DFT results

| crystal | symmetry | case | theory | remark | result |
|---|---|---|---|---|---|
| tBuCOOH adsorbed on dried amorphous SiO2, with strained, exposed Si and 1.4 free OH per nm² | - | coverage 0.69 per nm², reacted: split into C5H9O2 (on Si) and H (on O), 1 O-H bond opened | rev-vdW-DF2//r2SCAN+rVV10 | the same calculation in r2SCAN+rVV10 missed its lab check; one small patch, and a learned potential made the glass; the surface is metastable, as it has a lower form; other products may be lower | reactive adsorption energy from the gas (negative if exothermic) -2.70 eV |
| gaseous LuI | - | name: lutetium monoiodide | ωB97X-D3(BJ) | - | Hirshfeld charge on the Lu atom 0.26 e; Hirshfeld charge on the I atom -0.26 e |
| vapor-phase conversion of WCl$_6$ and SiH$_2$Cl$_2$ into WHCl$_5$ and SiHCl$_3$ by exchange of ligands | - | - | ωB97X-D3(BJ) | - | reaction entropy at 298 K and 1 bar 27.9 J/(mol K); zero-point contribution to the reaction enthalpy 3.1 kJ/mol |
| HfO$_2$ (monoclinic, P21/c) | - | clamped to the polar phase's (011) plane at -1% biaxial strain, in its own lowest orientation | r2SCAN | not checked against measurements | computed band gap 4.86 eV |
| an isolated pair of neutral Ca and Rh atoms | - | lowest electronic state found, positive if the Rh end is positive | scalar-relativistic r2SCAN | - | dipole moment (0.6 Å apart) -2.49 D; dipole moment (0.7 Å apart) -1.52 D; dipole moment (0.8 Å apart) -0.76 D; dipole moment (0.9 Å apart) -0.82 D; dipole moment (1 Å apart) -1.52 D; dipole moment (1.1 Å apart) -2.44 D |
| zinc-blende CdS | F-43m | Mo on Cd's site | r2SCAN | - | Bader charge of the Mo atom (defect charge +2) 1.53 e; Bader charge of the Mo atom (defect charge +1) 1.38 e |
| reaction SiH$_3$(SH)(g) + e⁻ → SiH$_2$(SH)(g) + H⁻(g) | - | - | ωB97M-V//ωB97X-D3(BJ) | not checked against measurements | thermochemical threshold energy at 0 K 3.07 eV |
| amorphous In-Ga-Zn-O (In:Ga:Zn = 2:1:1) | - | Ga atom (neighbours O at 1.83, 1.87, 1.88 and 1.92 Å; nearest metal Ga at 2.73 Å; 2.25 Å from the defect) at an O vacancy (charge +2; the missing O was bonded to 2 Ga and 1 Zn; nearest metals Zn at 2.0 Å, Ga at 2.2 Å, Ga at 2.3 Å, Ga at 2.5 Å and Ga at 3.3 Å) | r2SCAN | such values missed their lab check; a learned potential made the glass | quadrupole coupling C_Q of ⁷¹Ga 39.6 MHz; field-gradient asymmetry η 0.26 |
| beta-Si$_3$N$_4$ | - | Zn in an interstitial position ($\mathrm{Zn_{i}}$), charge +2, no free-carrier scattering, 1e20 defects/cm³ | HSE06 (partly with r2SCAN force constants) + T-matrix and Boltzmann transport | the same calculation in r2SCAN missed its lab check on dopants that give free carriers; the defect's scattering is probably a little low; this method makes the pure crystal's conductivity far too high; rough, as an atom is too loosely held to be harmonic | lattice thermal conductivity at 300 K (perpendicular to c) 91.1 W/(m K); lattice thermal conductivity at 300 K (along c) 202 W/(m K) |
| H at the coincidence interface of Ru(0001) with Ta-terminated WC-type TaN(0001) | - | one solute atom per 1.01 nm², matched at 16:13 surface cells, rotated by 13.9°, TaN strained by 2.2% and 2.2% | r2SCAN | not checked against measurements; an idealized interface, with no sites tried inside the TaN; the host has moments that may be an artifact; the conductor would break within itself first | free-surface segregation energy from an interstitial site in bulk Ru (negative if bound) (solute on the TaN fracture surface) -1.79 eV |
| the gas-phase dissociative electron attachment e⁻ + WF2Cl2 → WF2Cl⁻ + Cl | - | - | B2GP-PLYP-D3(BJ)//ωB97X-D3(BJ) | not checked against measurements | thermochemical threshold energy at 0 K 2.41 eV |
| [Ce(NH$_3$)(OH)(H$_2$O)$_6$]²⁺(aq) | - | distorted square antiprismatic, doublet | B3LYP-D4/C-PCM with no outer waters | - | bond length from Ce to ammonia 2.665 Å; bond length from Ce to hydroxide 2.190 Å; shortest bond length from Ce to water 2.598 Å; longest bond length from Ce to water 2.739 Å |
| low-density non-crystalline InGaZnO$_4$ (mass density 5.24 g/cm³) | - | Ga atom (with a share of the trapped electrons; neighbours O at 1.93, 2.02 and 2.05 Å; nearest metal Zn at 2.47 Å; 1.67 Å from the defect) at an O vacancy holding one H (charge -1; as H on metal; the missing O was bonded to 2 Ga and 1 Zn; nearest metals Zn at 1.5 Å, Ga at 1.7 Å, Ga at 2.1 Å, In at 3.3 Å and In at 3.8 Å) | LAK on r2SCAN geometries | such values missed their lab check; a learned potential made the glass; metals trap two of the electrons, and in HSE06 such forms are almost never as stable as charge +1 | quadrupole coupling C_Q of ⁷¹Ga -35.1 MHz; field-gradient asymmetry η 0.24 |
| single-layer GaSe covered by an antiparallel SnS$_2$ monolayer in the AbbA BaC arrangement | - | sites lettered from the bottom, anions in capitals, strained to a common lattice | rev-vdW-DF2 with spin-orbit coupling | not checked against measurements | computed band gap 0.52 eV |
| wurtzite ZnO containing 50 at.% magnesium relative to total cations | - | (0001) film at 0% biaxial strain, one quasi-random Zn24Mg24O48 cell | HSE06 on r2SCAN+rVV10 geometries | this method missed its lab check | computed band gap (counting any defect levels) 3.71 eV |
| Sc$_2$C$_3$ | I-43d | - | r2SCAN+rVV10//rev-vdW-DF2 | not checked against measurements; has imaginary modes; counts from a magnetic state of an element, which rev-vdW-DF2 finds nonmagnetic | energy of formation -0.42 eV per atom |
| Ca adatom on free-standing single-layer hexagonal BN with a four-atom vacancy (one N plus its three nearest neighbours) and 6 O-substituted rim atoms | - | where it lands | r2SCAN+rVV10 | this method missed its lab check | distance from the sheet's mid-plane 0.00 Å |
| vapor-phase conversion of NbBr$_5$ and SiH$_2$Cl$_2$ into NbBr$_4$Cl and SiH$_2$BrCl by exchange of ligands | - | - | r2SCAN-D4//ωB97X-D3(BJ) | not checked against measurements | activation enthalpy at 298 K (from separated reactants, singlet path) 71.9 kJ/mol |
| tetragonal P42/nmc ZrO$_2$ with Ce substituting 6.25% of the cations | - | clamped to the polar phase's (111) plane at -1% biaxial strain, in its own lowest orientation, one quasi-random Zr30Ce2O64 cell | PBEsol | not checked against measurements | mean optical permittivity 5.74 |
| nonpolar orthorhombic Pbcn polymorph of HfO$_2$ at cation fractions of 6.25% Gd and 6.25% Nb | - | stress-free, one quasi-random Hf28Gd2Nb2O64 cell | r2SCAN+rVV10 | - | effective coordination number of O 2.8; mean bond length of O 2.077 Å |
| bare CoSi2(111), ending in a Si-Co-Si trilayer | - | C atom (bonded to 3 H and C; one of 6 alike) of intact adsorbed SiH2(NHtBu)2, coverage 0.91 per nm² | PBEsol ΔSCF on r2SCAN+rVV10 geometries | not checked against measurements; at best metastable, as a reacted form is lower | core-level C 1s binding-energy shift (relative to C bonded to 3 H and C in gaseous SiH2(NHtBu)2, after adding the adsorbate-free surface's work function) -0.47 eV |
| dissociative (e,2e) reaction of gas-phase MoHCl$_4$ leading to neutral MoCl$_4$ and the H⁺ ion | - | - | CCSD(T)//ωB97X-D3(BJ) | not checked against measurements | thermochemical threshold energy at 0 K 14.94 eV |
| Cu native-oxide surrogate, Cu$_2$O(100) with 5.6 bridging OH per square nanometer | - | reaction C2H3O2* + H2 → AcOH + H* at a full inhibitor layer of acetic acid (bound by AcOH + OH* → C2H3O2* + H2O; 5.6 per nm²), 1.43 nm² cell | r2SCAN+rVV10 | this method missed its lab check on layers' densities and losses; a lower path may exist; the reference surface relaxed to a lower form | activation barrier (from the adsorbed state) 0.74 eV; transition-state energy (relative to the separated reactants) 0.69 eV |
| MgCp2 adsorbed on Ru(0001), with a full layer of H in fcc hollows | - | coverage 0.99 per nm², intact | rev-vdW-DF2 | not checked against measurements | adsorption energy (negative if bound) -0.51 eV |
| interstitial H near the interface of amorphous HfO2 on amorphous SiO2 | - | 4.0 Å into the amorphous HfO2 from interface 2, bonded to 1 O at charge +1, bonded to 3 Hf at charge -1 | HISS | one site in one model; the H stays a proton, with its electrons on the stack's own atoms; not converged with the cell's size; its depth differs with its charge; the same calculation in HSE06 missed its lab check | effective correlation energy U (charge 0) -2.03 eV |
| Al* on Al-terminated Ni$_2$Al$_3$(10-11) | - | 1.21 nm² cell | rev-vdW-DF2 | not checked against measurements | mean formation energy per adsorbate (0.8 per nm², against Al(s)) -0.08 eV; mean formation energy per adsorbate (2.5 per nm², against Al(s)) -0.16 eV; mean formation energy per adsorbate (4.1 per nm², against Al(s)) -0.11 eV |
| hydroxylated monoclinic ZrO$_2$(-111) with 4.5 bridging OH nm⁻² | - | reaction O-H* + Hf(NMe2)4 → O-Hf(NMe2)3* + HNMe2 (Hf(NMe2)4 = tetrakis(dimethylamido)hafnium), 1.33 nm² cell, gas at 10 Pa | transition-state theory on optB88-vdW//r2SCAN+rVV10 | r2SCAN+rVV10 missed its lab check on sticking probabilities; includes a rearrangement of the surface | Arrhenius activation energy of the reaction from the adsorbed state (250 °C) 0.45 eV; log10 of the rate constant of the reaction from the adsorbed state in s⁻¹ (250 °C) 8.9 |
| the reaction AlCpI2* → AlI2* + (Cp)* on Al/Co-terminated CoAl(110) | - | - | r2SCAN+rVV10//rev-vdW-DF2 | the same calculation in rev-vdW-DF2 missed its lab check; a bond is so stretched that an adsorbate may be little more than its pieces; close to its periodic image, so may depend on the cell's size; the energy of spin polarization is rev-vdW-DF2's; the barrier may be far too high, as the path may not begin at the reactant's lowest pose; only an estimate, as no saddle converged; the slab's lower magnetic state isn't used | activation barrier from the adsorbed reactant 0.89 eV |
| LaRhGe2 | Cmcm | r2SCAN structure, axes c < a < b | r2SCAN + Boltzmann transport with a constant mean free path | this method missed its lab check; a component's sign depends on the scattering that is assumed; so anisotropic that a polycrystal's value can lie far from the mean | ordinary weak-field Hall coefficient at 295 K (negative if electron-like) (field along a) 4.24 ×10⁻¹⁰ m³/C; ordinary weak-field Hall coefficient at 295 K (negative if electron-like) (field along b) -0.281 ×10⁻¹⁰ m³/C; ordinary weak-field Hall coefficient at 295 K (negative if electron-like) (field along c) 1.55 ×10⁻¹⁰ m³/C; ordinary weak-field Hall coefficient at 295 K (negative if electron-like) (averaged over directions) 1.84 ×10⁻¹⁰ m³/C |
| Al | Fm-3m | interstitial O paired with W substituting for Al, 108-site supercell, 2.18 Å apart, sharing no host neighbours, O beside 3 Al | r2SCAN | - | shortest O-Al distance 1.81 Å |
| gas-phase reaction Al(N(CH3)2)2(acac) → Al(CH3C(O)CHC(CH2)O)(N(CH3)2) + HN(CH3)2 | - | acac: acetylacetonate | PBE0-D3(BJ) | the same calculation in ωB97M-V missed its lab check on main-group barriers; the saddle lies below the separated products | activation enthalpy at 298 K (one step) 115.9 kJ/mol; activation entropy at 298 K and 1 bar (one step) -26 J/(mol K) |
| SiClF3 adsorbed on Si-terminated TaSi2(10-12) | - | - | optB88-vdW//rev-vdW-DF2 | the same calculation in rev-vdW-DF2 missed its lab check | adsorption energy (negative if bound) -0.37 eV; formation energy (against HF(g), SiH4(g), HCl(g) and H2(g)) -5.19 eV |